{"compound": "Ag2ZnPbSe4", "space_group": "I-42m", "system": "under 3 GPa pressure", "method": "GGA-PBEsol", "remark": "without LO-TO splitting", "highest-frequency Γ mode without LO–TO splitting [1/cm]": 234}